Calculated properties

According to r2SCAN, monoclinic Ca6 In3 Mg1 (P2₁/m, no. 11) has a first-neighbor distance r(Ca–In) of 3.24 angstrom, a first-neighbor distance r(Ca–Mg) of 3.32 angstrom and a smallest calcium–calcium separation d_min of 3.45 angstrom.

At the r2SCAN level, tetragonal Li8 N2 Te1 (I4₁md, no. 109) shows a basal-plane hole effective mass of 3.1 mₑ and a hole effective mass along [001] of 2.7 mₑ.

According to r2SCAN, Sc6GeS4 (Cmcm) has a principal EFG component V_zz at the Ge site of 7.31 ×10²¹ V/m², a Ge quadrupolar asymmetry parameter η_Q of 0.86, an absolute value of eQV_zz/h at the germanium nucleus of 34.6 MHz and a position of the highest-frequency peak in the germanium NQR spectrum of 5.41 MHz.

At the r2SCAN level, cubic Co4 In1 Y1 (F4̄3m, no. 216) shows a bare intraband plasma frequency ħω_p of 3.68 eV, a lowest plasmon frequency of 14.30 eV, a solar absorptance of an opaque sample of 41 %, a visible light transmission (VLT) through a 10 nm film of 21 % and an average imaginary part of the interband relative permittivity (800–2500 nm) of 41.

At the r2SCAN+U level, triclinic Fe2 O24 P6 Ti3 W1 (P1, no. 1) shows a shear modulus μ of 45.1 GPa, an elastic modulus of 122 GPa, a Poisson's coefficient ν of 0.35, a calculated density of 3.73 g/cm^3, a bulk modulus of elasticity of 131 GPa and a universal anisotropy index (5G_V/G_R + K_V/K_R − 6) of 0.37.

At the r2SCAN level, tetragonal Ca4 Pd1 Pt3 (P4/mmm, no. 123) shows a first-neighbor distance r(Ca–Pt) of 2.99 angstrom and a first-neighbor distance r(Ca–Pd) of 3.02 angstrom.

At the r2SCAN level, tetragonal Fr2 H5 Mn1 (I4mm, no. 107) shows a first-neighbor distance r(Mn–H) of 1.67 angstrom and a first-neighbor distance r(Fr–H) of 3.24 angstrom.

At the r2SCAN+rVV10 level, Cs4V2Se7 (C2/m) shows a convex hull distance ΔE_hull of 62 meV per atom, an E_coh of 3.61 eV per atom and a calculated density of 4.14 g/cm^3.

At the r2SCAN+rVV10 level, rhombohedral Ag2 Br6 Tc1 (R3̄, no. 148) shows a first-neighbor distance r(Tc–Br) of 2.52 angstrom and a first-neighbor distance r(Ag–Br) of 2.75 angstrom.

According to r2SCAN, cubic Si23 Zn1 (Pm3̄n, no. 223) has a principal EFG component V_zz at the Zn site of 0.00 ×10²¹ V/m².

According to r2SCAN, orthorhombic Ba1 Mg4 Si2 (Cmmm, no. 65) has a Ba 5d contribution to N(E_F) in states per eV per Ba atom of 0.41 and a Si 3p contribution to N(E_F) in states per eV per Si atom of 0.26.

According to r2SCAN, WRh5Pt2 (I4/mmm) has an intensity reflection coefficient at 450 nm of 69 %, an intensity reflection coefficient at 550 nm of 72 %, an intensity reflection coefficient at 633 nm of 73 % and an intensity reflection coefficient at 650 nm of 73 %.

According to r2SCAN, orthorhombic Ba2 H1 O10 Ru3 (P2₁2₁2₁, no. 19) has a H 1s electron count per atom (filled states) of 0.3 and an occupied H 1s band center relative to the valence band maximum of -6.75 eV.

According to r2SCAN+rVV10, cubic Bi1 Ga1 (Fm3̄m, no. 225) has an average Ga Bader charge of 0.09 e and an average Bi Bader charge of -0.09 e.

According to r2SCAN, Ca3Zn9Ga2 (Immm) has a width of the hyperbolic region of 0.00 eV and an average imaginary part of the interband relative permittivity (800–2500 nm) of 54.

According to r2SCAN+rVV10, monoclinic C₁₆H₁₄Ag₂CuN₆ (C2/c, no. 15) has a principal EFG component V_zz at the Cu site of 19.7 ×10²¹ V/m², a Cu quadrupolar asymmetry parameter η_Q of 0.26, an absolute value of eQV_zz/h at the copper nucleus of 105 MHz and a position of the highest-frequency peak in the copper NQR spectrum of 52.9 MHz.

According to r2SCAN, monoclinic Ca8 Mg2 Pd1 (C2/m, no. 12) has a width of the hyperbolic region of 0.00 eV and an average imaginary part of the interband relative permittivity (800–2500 nm) of 28.

According to r2SCAN+rVV10, orthorhombic Ag1 Cl4 Sr1 (Pmmn, no. 59) has a principal EFG component V_zz at the Ag site of 12.6 ×10²¹ V/m², an Ag quadrupolar asymmetry parameter η_Q of 0.21, a principal EFG component V_zz at the Sr site of 1.53 ×10²¹ V/m², a Sr quadrupolar asymmetry parameter η_Q of 0.34, an absolute value of eQV_zz/h at the strontium nucleus of 11.2 MHz and a position of the highest-frequency peak in the strontium NQR spectrum of 1.86 MHz.

At the r2SCAN+U level, cubic Ca3 Cl12 Cs4 Pu1 (Im3̄m, no. 229) shows an E_VBM − E_VBM(opposite spin) of 4.88 eV and a spin splitting between the conduction band edges of 0.08 eV.

At the r2SCAN level, EuPt2InSi (P4/nmm) shows a first-neighbor distance r(Pt–Si) of 2.35 angstrom, a first-neighbor distance r(Pt–In) of 2.80 angstrom and a first-neighbor distance r(Eu–Pt) of 3.23 angstrom.

According to r2SCAN with spin–orbit coupling, triclinic Sn₂H₃CPO₃Cl₂ (P1̄, no. 2) has a r2SCAN+SOC band gap of 3.74 eV.

According to r2SCAN, orthorhombic B2 Nb1 Ni1 (Pnma, no. 62) has a mean Bader atomic volume of niobium of 11.9 Å³, a mean Bader atomic volume of nickel of 10.3 Å³ and a mean Bader atomic volume of boron of 8.1 Å³.

At the r2SCAN+rVV10 level, monoclinic Ba₂(C₂HO₄)₂(C₂O₄)·2H₂O (P2₁/c, no. 14) shows a first-neighbor distance r(H–O) of 0.98 angstrom, a first-neighbor distance r(C–O) of 1.22 angstrom and a first-neighbor distance r(Ba–O) of 2.68 angstrom.

At the r2SCAN with spin–orbit coupling level, KAlSnS4 (I-4) shows a valence-band spin-splitting energy of 0.00 meV and a spin-orbit-induced spin splitting in the conduction band of 0.00 meV.